Simulation summary

We ran LDA on Cd2Pb3Sn3S8 in Pmm2 (remark: doubtful: it includes the strain energy of another functional's geometry) and found that its formation energy referenced to the Pmm2 phases of Pb5Sn3S8 and Cd5Sn3S8 is 17.12 meV/atom.